Calculated properties

crystal & system & theory & remark & Gibbs energy of the second transition state relative to the separated reactants (Ga-O breaks, 25 °C) [kJ/mol] \\
\hline
wet-etch step in which HCl(aq) cleaves the Ga-O bond of Ga(OH)₂(H₂O)-OSn(OH)₃ (a cluster standing in for IGZO, ITO or another oxide of In, Ga, Zn or Sn) & 3 additional explicit water molecules, 1 M preassociated etchant, incoming ligand binds to the metal first & r2SCAN-D4/SMD//B3LYP-D4 & this method missed its lab check; the vibrations don't confirm a saddle; includes the metal's uptake of water; the metal may hold too few waters; forms with a further bridge, which can be much lower, were left out & -86.7 \\